Calculated properties

At the r²SCAN on r²SCAN+rVV10 geometries level, a T-phase (P42/nmc) Hf$_{0.5}$Zr$_{0.5}$O$_2$ (100) film with 8 layers of metal ions and vacuum on both sides (indices based on a 3.6 × 3.6 × 5.2 Å unit cell, layered Hf/Zr ordering, 1 adsorbed HCl per face, 37 Å² surface cell) (remark: not checked against measurements) shows a surface formation energy (mean of both faces, relative to the crystal and free HCl at 0 K) of 0.51 J/m², an E − E$_{ref}$ (ref.: bulk monoclinic P21/c with isolated HCl at 0 K) of 262.5 meV per cation and a ΔE$_{bulk}$ of the parent phase relative to the m-phase (P21/c) of 113.7 meV per cation.